formula; symmetry; case; experiment; theory; remark; result
SrAg2GeS4; Pmn21; -; SrAg2GeS4 (tetragonal, I-42m): density = 4.688 g/cm³ (calculated from X-ray cell); HSE; -; "a-axis lattice constant 9.110 Å; b-axis length 6.690 Å; cell parameter along the c axis 6.507 Å; theoretical density 4.223 g/cc; mean nearest-neighbour distance 2.386 Å; minimum nearest-neighbour distance 2.204 Å"
Sr2CN2F2; P-3m1; (11-20) slab, 6.0 Å thick film; -; HSE; -; electron affinity 0.99 eV
Fe2Pt2PdNi; Cm; (0 1 0) slab, 7.6 Å thick film; -; GGA-PBEsol; -; γ_surf 2.36 J m-2
Fe2Co3Ge; P-3m1; (10-10) slab, 3.4 Å thick film; -; r²SCAN; doubtful; "DOS near E_F (about ±0.2 eV) 0.733 states/eV per atom; spin polarization near the Fermi level -21.22 %"